Cu2Sb3 [R-3c], (10-11) surface, 11.2 Å film
functional: DFT-PBEsol
surface formation energy: 0.66 J m⁻²

orthorhombic CrHfSi [Pnma, no. 62], yttrium atom occupying a hafnium lattice site (YHf), 1 out of 8
functional: DFT-HSE06
ΔE<sub>sub</sub>: 1.10 eV

monoclinic ordered GaSe<sub>0.75</sub>S<sub>0.25</sub> [C2/m, no. 12], phosphorus atom occupying a sulfur lattice site (PS), 1 out of 4
functional: r2SCAN+D4
remark: doubtful: the moment doesn't fit the electron count, so bands are partly filled on this k-mesh
M<sub>tot</sub> per cell: 0.562 μB
max. atomic spin moment m<sub>s</sub>: 0.137 μB

trigonal Fe<sub>2</sub>ZrSr<sub>3</sub>O<sub>9</sub> [P-3m1, no. 164], neutral iron monovacancy (VFe), 45-atom supercell, referenced to the pure elements
functional: BEEF-vdW
remark: doubtful: it includes the strain energy of another functional's geometry
E<sub>form</sub>: 5.32 eV

KAl2NbO6 [C2/c], (001) surface, 8.5 Å film
functional: TASK
calculated energy gap: 4.10 eV

orthorhombic Co<sub>4</sub>RuSi<sub>5</sub> [Cmmm, no. 65]
functional: PET-OMat-S (machine-learned potential)
bulk modulus K: 205 GPa

orthorhombic AlLa<sub>3</sub>O [Cmcm, no. 63], zirconium atom occupying a lanthanum lattice site (ZrLa) (15-fold site), 1 out of 18
functional: DFT-r2SCAN
lattice constant a: 3.855 Å
lattice parameter b: 12.87 Å
c lattice constant: 10.16 Å
avg. dopant–NN distance (2 neighbors): 2.210 Å
per-atom volume change ΔV/V<sub>0</sub>: -2.532 %

trigonal PdCsO<sub>6</sub>I (11-20) surface [P312, no. 149], film thickness 10.3 Å
functional: r2SCAN+D3(BJ)-ATM
calculated energy gap: 0.61 eV

trigonal BiIn<sub>2</sub>Ni<sub>2</sub> (11-20) surface [P3m1, no. 156], film thickness 6.6 Å
functional: DFT-PBEsol
density of electronic states g(E) within roughly 0.2 eV on either side of the Fermi level: 0.504 states/eV per atom

monoclinic Ni<sub>3</sub>Si<sub>4</sub> (001) surface [C2/m, no. 12], film thickness 4.5 Å
functional: DFT-HSE06
calculated energy gap: 0.00 eV

monoclinic ordered Zr<sub>0.5</sub>Ti<sub>0.5</sub>Te<sub>2</sub> [P2/m, no. 10]
functional: HSE06+D3(BJ)
density of electronic states g(E) within roughly 0.4 eV on either side of the Fermi level: 0.255 states/eV per atom

orthorhombic PtMoTi<sub>3</sub> (001) surface [Cmcm, no. 63], film thickness 8.8 Å
functional: DFT-PBEsol
surface formation energy: 2.35 J m⁻²

rhombohedral LaHCl<sub>2</sub> [R3m, no. 160], ultrathin sheet, 2L
functional: HISS+SOC
calculated lowest direct bandgap: 6.485 eV

monoclinic MoNb<sub>10</sub> [C2/m, no. 12]
functional: DFT-PBEsol
density of electronic states g(E) within roughly 0.4 eV on either side of the Fermi level: 1.276 states/eV per atom

tetragonal Cr<sub>5</sub>V<sub>3</sub> (110) surface [P4/mmm, no. 123], film thickness 4.0 Å
functional: DFT-HSE06
density of electronic states g(E) within roughly 0.2 eV on either side of the Fermi level: 0.991 states/eV per atom

trigonal Mo<sub>2</sub>Ti<sub>2</sub>CN<sub>3</sub> [P3m1, no. 156], tin atom occupying a titanium lattice site (SnTi) (next to 3 C and 3 N), 1 out of 8
functional: DFT-r2SCAN
remark: doubtful: the cells may differ in a second way, such as a distortion that only some of them made, so their differences needn't come from the stated change
ΔE<sub>sub</sub>: 5.71 eV

tetragonal Mo<sub>5</sub>B<sub>2</sub>As [I4/mcm, no. 140]
functional: PET-OMat-S (machine-learned potential)
bulk modulus K: 245 GPa

tetragonal SnAg<sub>2</sub>BeS<sub>4</sub> [I-42m, no. 121]
functional: r2SCAN+SOC
remark: doubtful: it includes the strain energy of another functional's geometry
enthalpy of formation: -0.53 eV/atom

RuPt2CuAl2 [P-4m2], neutral Cu interstitial, 24-atom cell
functional: r2SCAN+SOC
density of electronic states g(E) within roughly 0.4 eV on either side of the Fermi level: 0.613 states/eV per atom

monoclinic TaHfSe<sub>2</sub>Te<sub>2</sub> [P2/m, no. 10], ultrathin sheet, 1L
functional: optB88-vdW
density of electronic states g(E) within roughly 0.2 eV on either side of the Fermi level: 0.469 states/eV per atom

orthorhombic Sr<sub>2</sub>Ba<sub>2</sub>SeTe<sub>3</sub> [Cmmm, no. 65]
functional: AM05
reciprocal of the direction-averaged inverse hole effective mass: 0.408 mₑ
isotropic shear modulus μ (Hill approximation): 20.09 GPa
polycrystalline Young's modulus (Hill): 50.26 GPa
maximum phonon frequency at Γ (simulation cell): 143.4 1/cm
energy of mixing ΔE<sub>mix</sub> (reference states: Ba<sub>4</sub>SeTe<sub>3</sub> and Sr<sub>4</sub>SeTe<sub>3</sub>, both in space group Cmmm): 14.93 meV/atom
Hill-averaged Poisson ratio: 0.251

orthorhombic SnGa<sub>2</sub>ZnSr [Imm2, no. 44]
functional: DFT-HSE06
calculated energy gap: 0.00 eV

monoclinic CuAg<sub>2</sub>Au<sub>5</sub> [C2/m, no. 12], neutral interstitial copper (Cu<sub>i</sub>), 32-atom supercell, referenced to the pure elements
functional: vdW-DF
remark: doubtful: it includes the strain energy of another functional's geometry
E<sub>form</sub>: 2.93 eV

monoclinic BiHf<sub>2</sub>Sb<sub>5</sub> [Cm, no. 8]
functional: PET-OMat-S (machine-learned potential)
bulk modulus K: 72 GPa